Q: What does r2SCAN+rVV10 give for NbTaTiC3 (P4mm)?
A: The density of states within about 0.4 eV of the Fermi energy is 0.304 states/eV per atom.

Task: estimate the PBE0 result for ScAlN2 (R-3m).
Answer: computed E_g 2.64 eV

Q: What does HSE06 give for WNiS4 (P2/c) (remark: doubtful: a missing or small moment may come from starting with too little spin, or none)?
A: The density of states within about 0.4 eV of the Fermi energy is 0.404 states/eV per atom.

Task: estimate the PBEsol result for CuAu2 (I4/mcm).
Answer: D_calc 16.45 g/cm^3, mean distance to the closest neighbouring atom 2.553 Å, lattice constant a 6.205 Å, c-axis length 4.799 Å and mean distance d_avg of the 8 nearest atoms from the Cu site 2.572 Å

Q: What does r²SCAN give for Lu3O4Br (P4/mmm) (on the lattice of La3O4Br) (remark: without LO-TO splitting)?
A: The ω_max(Γ) is 497 cm^-1.

Task: estimate the optB88-vdW result for tribarium silicate (Ba3SiO5) (I4/mcm) (remark: doubtful: it includes the strain energy of another functional's geometry).
Answer: ΔH_f -3.22 eV atom⁻¹

Q: What does r2SCAN+rVV10 give for IrBaSiO6 (P312) (-1% uniaxial deformation along [11-20])?
A: The net magnetization is 0.32 μ_B/atom.

Q: What does r2SCAN+SOC give for Ga5Sb3Se3 (Pmm2) (keeping the Al5Sb3Se3 lattice)?
A: The computed smallest valence-to-conduction band gap at the same k-point is 0.386 eV.

Task: estimate the r2SCAN-L result for ZrCoAs (F-43m) (-1.2% biaxial strain in the (001) plane).
Answer: E_strained − E_unstrained 5.080 meV per atom and average of the two in-plane principal stresses (tension taken as positive) -3.860 GPa

Q: What does LDA give for Ag2PtHf (I4/mmm)?
A: The density of states within about 0.2 eV of the Fermi energy is 0.500 states/eV per atom and the average Fermi velocity is 3.896 10⁵ m/s.

Task: estimate the BLYP result for bcc vanadium metal (+0.75% uniaxial deformation along [111]) (remark: doubtful: the average over energy may be far from the value at the Fermi level itself, and can even change the other way).
Answer: density of states within about 0.2 eV of the Fermi energy 1.928 states/eV per atom

Task: estimate the PBEsol result for IrLaSb (P63/mmc).
Answer: bulk modulus K 98 GPa

Q: What does PBEsol give for VSrNO2 (P4mm)?
A: The G_VRH is 24.76 GPa, the Hill Young's modulus E_H is 68.55 GPa, the highest zone-center phonon frequency of the computed cell is 991.6 cm^-1 and the Poisson's ratio (Hill) is 0.384.

Task: estimate the PBEsol result for Sn4CdS2Se3 (R3m).
Answer: ΔH_f -0.30 eV atom⁻¹

Task: estimate the r²SCAN result for YP5 (P21/m) (-0.8% uniaxial strain along [010]) (remark: without LO-TO splitting).
Answer: ω_max(Γ) 509 cm^-1

Q: What does HISS give for SnMnNa2I6 (R3) (remark: without LO-TO splitting)?
A: The ω_max(Γ) is 146 cm^-1.